Simulation summary

Calculations on alpha-quartz O2Si (space group P3_221, #154) (+2% biaxial strain in the (0001) plane, other dimensions held) with PET-OMAD-S (machine-learned potential) yield an E_strain of 2.690 meV/atom and an average in-plane stress (tensile positive) of 1.575 GPa.
Calculations on AlGaSb2 (space group R3m, #160) (+2.4% biaxial strain in the (0001) plane) with WC yield an E_strain of 10.78 meV/atom and an average in-plane stress (tensile positive) of 2.518 GPa.
Calculations on C2HfSi (space group P3m1, #156) (+0.5% uniaxial strain along [0001]) with r2SCAN yield an E_strain of 0.179 meV/atom and a uniaxial normal stress (compression negative) of 0.917 GPa.
With LDA, we obtain for wurtzite ZnSe (space group P63mc) (-1% biaxial strain in the (11-20) plane) an E_strain of 1.522 meV/atom and an average in-plane stress (tensile positive) of -1.095 GPa.